Fm-3m Xe(111) on C2/c CaAl4O7(110) by r2SCAN+rVV10 with HSE06 band edges => valence band offset Ev(Xe) − Ev(CaAl4O7) -1.24 eV, conduction band offset Ec(Xe) − Ec(CaAl4O7) -0.146 eV
MgBr2(0001) on NiPS3(001) by r2SCAN+rVV10 with HSE06 band edges => valence band offset Ev(MgBr2) − Ev(NiPS3) -1.11 eV, conduction band offset Ec(MgBr2) − Ec(NiPS3) 1.36 eV
Mg2Ge(110) on HfGeO4(112) by r2SCAN+rVV10 with HSE06 band edges => valence band offset Ev(Mg2Ge) − Ev(HfGeO4) 3.70 eV, conduction band offset Ec(Mg2Ge) − Ec(HfGeO4) -2.12 eV
monoclinic Al2O3(100) on BaZnO2(01-12) by r2SCAN+rVV10 with HSE06 band edges => valence band offset Ev(Al2O3) − Ev(BaZnO2) -1.41 eV, conduction band offset Ec(Al2O3) − Ec(BaZnO2) 1.25 eV
MgBr2(0001) on Sc2S3(001) by r2SCAN+rVV10 with HSE06 band edges => valence band offset Ev(MgBr2) − Ev(Sc2S3) -2.37 eV, conduction band offset Ec(MgBr2) − Ec(Sc2S3) 1.16 eV
KCl(100) on ZnSnSb2(110), lattice match 3 by r2SCAN+rVV10 with HSE06 band edges => valence band offset Ev(KCl) − Ev(ZnSnSb2) -3.57 eV, conduction band offset Ec(KCl) − Ec(ZnSnSb2) 2.66 eV
P-3m1 SrMg2As2(10-11) on P-3m1 CaMg2As2(10-11) by r2SCAN+rVV10 with HSE06 band edges => valence band offset Ev(SrMg2As2) − Ev(CaMg2As2) -0.0829 eV, conduction band offset Ec(SrMg2As2) − Ec(CaMg2As2) -0.0673 eV
SrF2(110) on ZnSnAs2(110) by r2SCAN+rVV10 with HSE06 band edges => valence band offset Ev(SrF2) − Ev(ZnSnAs2) -5.43 eV, conduction band offset Ec(SrF2) − Ec(ZnSnAs2) 3.00 eV